DFT results

PBEsol (partly with r2SCAN force constants) + T-matrix and Boltzmann transport predicts that an I_C center in 3C-SiC in F-43m (charge +3, no free-carrier scattering) (remark: the same calculation in r2SCAN missed its lab check on dopants that give free carriers; the defect's scattering is probably a little low; may not be converged in the phonon mesh; from a small supercell, whose images affect the defect strongly) has a phonon thermal conductivity at 300 K and a defect density of 1 × 10¹⁷ cm⁻³ of 477 W/(m·K), a kL (300 K, defect conc. 1e18 cm⁻³) of 446 W/(m·K), a κph (T = 300 K, n_def = 1 × 10¹⁹ cm⁻³) of 341 W/(m·K) and a κL at 300 K with 1 × 10²⁰ defects/cm³ of 157 W/(m·K).